DFT results

[PBE0-1/3] cubic B1 N1 in No. 216: calculated band gap = 7.2 eV [measured: band gap = 6.17 eV (zincblende)]